DFT results

According to r2SCAN+D3(BJ)-ATM, Nb5RuGe2 (space group P-4m2) has a calculated energy band gap of 0.0 eV.

According to rev-vdW-DF2, monoclinic GeSeS (space group Pc, no. 7) (1 + 1 superlattice) has a formation enthalpy of -0.3 eV/atom.